Calculations on FrKAg₂Te₂ (P3̄m1) with HISS yield a calculated widest DOS gap near the Fermi level E_F of 1.555 eV and a calculated energy gap between occupied and unoccupied states of 1.555 eV.
Calculations on Sn substituting for Sb in YCd2SbO6 (R3) (1 in 4) with PBEsol yield a substitution energy E_sub of 1.51 eV.